Computed values

| formula | symmetry | system | method | remark | ionization potential (semilocal DFT) [eV] | χ (semilocal DFT) [eV] |
|---|---|---|---|---|---|---|
| tetragonal Li2TlCa4InO8(100) surface | I4mm | against: TiO2 | r2SCAN+rVV10 | a learned potential puts a cut that couldn't be used 0.09 J/m² lower | 4.50 | 4.03 |